First-principles data

| crystal | space group | method | remark | mh* (harmonic average over directions) [m₀] |
|---|---|---|---|---|
| Si2GeSSe5 | P3m1, trigonal | r²SCAN-L | - | 0.426 |
| Cs2Mg2Au2Se3S | Cm, monoclinic | TASK | doubtful | 0.621 |